First-principles data

Ba3ZnAl4 [Pmmn]
functional: r2SCAN
volume per atom: 31.5 Å³/atom

LaMg2InGe [I4mm]
functional: r2SCAN
R(450 nm): 51 %
R(550 nm): 52 %
R(633 nm): 53 %
R(650 nm): 53 %

NdMn2 [Ama2]
functional: r2SCAN
E_f: 0.00 eV atom⁻¹

Rb2NaUF8 [I-4m2]
functional: r²SCAN+U
magnetic moment at the U site: 0.87 μB

KCu4MgV3O13 [P21/m]
functional: r²SCAN shifted to the HSE06 gap
refractive index extrapolated to infinite wavelength: 2.08
ε_∞: 4.32
index of refraction at 589 nm: 2.16
long-wavelength birefringence: 0.117
birefringence at 589 nm: 0.124
Abbe number: 17

Li4CuV5O15Cl [P4]
functional: r²SCAN+U
valence band edge splitting ΔE_v between spin channels: 0.43 eV
onset of opposite-spin states above the bottom of the conduction band: 0.04 eV

Zr2TaFe [P4mm]
functional: r2SCAN
remark: metallic, and in good metals electrons carry most of the heat
bulk modulus divided by modulus of rigidity: 2.39
v_l: 4.38 km s⁻¹
shear sound velocity: 2.27 km s⁻¹
Debye-averaged speed of sound: 2.54 km s⁻¹
θ_Debye: 286 K
lower limit of lattice thermal conductivity: 0.71 W/(m·K)

Ba2Ni2Rh [R-3m]
functional: r²SCAN+rVV10
400–700 nm absorption cross section per volume of a sphere in water in the small-particle limit: 21 μm²/μm³
700–1350 nm absorption cross section per volume of a sphere in water in the small-particle limit: 6.1 μm²/μm³

La2Mg3Al [R-3m]
functional: r2SCAN
product of resistivity and electron mean free path along the least favourable axis: 21.9 ×10⁻¹⁶ Ω m²

LiLuF4 [I41/a]
functional: r2SCAN
density of states effective mass for electrons: 0.57 m_e
electron effective density of states (Nc) at 300 K: 1.1e+19 per cm³
energy difference between the first and second conduction bands: 0.83 eV
VB1–VB2 splitting: 0.00 eV

Y2CoSn3 [Cm]
functional: r2SCAN
average volume of yttrium atoms by Bader partitioning: 17.3 Å^3
average volume of cobalt atoms by Bader partitioning: 18.8 Å^3
average volume of tin atoms by Bader partitioning: 28.8 Å^3

Ca4Pd2AgAu [R-3m]
functional: r2SCAN
real part of the relative permittivity at 633 nm: -12
dielectric loss factor ε″ at 633 nm wavelength: 8.9